Within r2SCAN+U, the (100) surface of CsCrP2O7 (P21/c) (ending in O over O, from the bulk band edges) is found to have an electron affinity of 3.61 eV.
Within r2SCAN, the (101) surface of copper selenophosphate (I-42m) (terminated by half a plane of Cu, with Se and Cu beneath, from the bulk band edges) is found to have an electron affinity of 4.33 eV.
The (130) surface of zirconium triselenide (Cmcm) (Se-terminated, with Se (out of ZrSe), Zr (out of ZrSe), Se and Se beneath, from the bulk band edges) was studied in HSE06, where its electron affinity equals 4.52 eV.
The (010) surface of barium zinc oxysulfide (Cmcm) (S-terminated, with Ba beneath, from the bulk band edges) was studied in r2SCAN, where its electron affinity equals 3.03 eV.
Within r2SCAN+rVV10, the (11-20) surface of ordered Cd<sub>0.5</sub>Zn<sub>0.5</sub>Se (R3m) (CdZnSe<sub>2</sub>-terminated, with CdZnSe<sub>2</sub> beneath, from the bulk band edges) is found to have an electron affinity of 4.60 eV.
Within r2SCAN, the (11-1) surface of TiGe2O6 (C2/c) (ending in O over Ge, from the bulk band edges) is found to have an electron affinity of 4.73 eV.
The (10-10) surface of CaMn<sub>2</sub>P<sub>2</sub> (P-3m1) (MnP-terminated, with Ca beneath, from the bulk band edges) was studied in r2SCAN, where its electron affinity equals 3.98 eV.
Within r2SCAN, the (10-11) surface of Ag<sub>3</sub>CuO<sub>2</sub> (R-3m) (terminated by half a plane of Ag, with O beneath, from the bulk band edges) is found to have an electron affinity of 5.25 eV.
Within HSE06, the (100) surface of skutterudite iridium triphosphide (Im-3) (terminated by half a plane of P, with P and Ir beneath, from the bulk band edges) is found to have an electron affinity of 4.13 eV.
Within r2SCAN, the (010) surface of La5Gd3O12 (P1) (ending in LaO2 over La2O2, from the bulk band edges) is found to have an electron affinity of 0.53 eV.
Within r2SCAN+U, the (0001) surface of InGaVF6 (P312) (ending in half a plane of In over 3 F, from the bulk band edges) is found to have an electron affinity of 2.12 eV.
The (111) surface of B20 GeRu (P2<sub>1</sub>3) (Ge-terminated, with 3 Ru beneath, from the bulk band edges) was studied in HSE06, where its electron affinity equals 4.36 eV.
The (100) surface of NaNdO<sub>2</sub> (I4<sub>1</sub>/amd) (NaNdO<sub>2</sub>-terminated, with NaNdO<sub>2</sub> beneath, from the bulk band edges) was studied in HSE06 (remark: 4f levels left out), where its electron affinity equals 0.24 eV.
Within r2SCAN, the (110) surface of thortveitite (Sc2Si2O7) (C2/m) (ending in 2 O over Sc, from the bulk band edges) is found to have an electron affinity of 2.95 eV.
Within r2SCAN, the (011) surface of ClO<sub>4</sub>Sr<sub>2</sub>V (Pbcm) (O-terminated, with Cl beneath, from the bulk band edges) is found to have an electron affinity of 2.79 eV.
Within HSE06, the (111) surface of Ag2CuVTe4 (P-42m) (ending in V over Te, from the bulk band edges) is found to have an electron affinity of 3.35 eV.
Within r2SCAN+U, the (10-2) surface of K2Fe(SO4)2·6H2O (P21/c) (ending in half a plane of H over half a plane of H and H, from the bulk band edges) is found to have an electron affinity of 0.92 eV.
Within HSE06, the (11-20) surface of Na<sub>2</sub>O<sub>4</sub>Os (P-62m) (terminated by 2 Na, with 2 O beneath, from the bulk band edges) is found to have an electron affinity of 2.65 eV.
Within r2SCAN+rVV10, the (102) surface of Ga<sub>4</sub>MgMnSe<sub>8</sub> (P-4) (Se-terminated, with MgGa<sub>2</sub>Se<sub>3</sub> beneath, from the bulk band edges) is found to have an electron affinity of 4.07 eV.
The (010) surface of Au<sub>2</sub>Br<sub>11</sub>Cs<sub>3</sub> (P2<sub>1</sub>/c) (Br-terminated, with Cs beneath, from the bulk band edges) was studied in r2SCAN+rVV10, where its electron affinity equals 4.82 eV.
The (100) surface of Na<sub>2</sub>O<sub>7</sub>V<sub>2</sub>Zn (P-42<sub>1</sub>m) (NaO-terminated, with VO beneath, from the bulk band edges) was studied in HSE06, where its electron affinity equals 1.85 eV.
The (112) surface of Ag<sub>2</sub>GeMgS<sub>4</sub> (I-4) (S-terminated, with 2 S beneath, from the bulk band edges) was studied in HSE06, where its electron affinity equals 4.63 eV.
Within r2SCAN, the (010) surface of CdCu<sub>2</sub>S<sub>2</sub>Se<sub>2</sub>Sn (Fmm2) (S-terminated, with 2 Cu beneath, from the bulk band edges) is found to have an electron affinity of 5.46 eV.
Within HSE06, the (001) surface of Ag<sub>2</sub>GeTe<sub>4</sub>Zn (I-4) (terminated by half a plane of AgZn, with 2 Te beneath, from the bulk band edges) is found to have an electron affinity of 3.56 eV.